First-principles data

adsorbate-free W(110), surface W atom (bonded to 10 W, and to C and W of the adsorbate; level with the adsorbate-free surface's top heavy atom) beside the adsorbed product of the step W(CO)5* → W(CO)4* + CO* (earlier: W(CO)6 dissociates at its bond to CO), coverage 0.88 × 10¹⁴ cm⁻²
functional: RPBE ΔSCF on r²SCAN+rVV10 geometries
remark: its lab check passed, but had no case like this; the product may have lower forms
core-level W 4f7/2 binding energy (from the Fermi level, calibrated to one measured line): 31.04 eV
core-level W 4f7/2 binding-energy shift (relative to the substrate's own line): -0.35 eV